DFT results

1. SrFe4Al8 (I4/mmm): r2SCAN density 4.39 g/cm³, cohesive energy 4.03 eV/atom, states at Fermi level 0.481 per eV per atom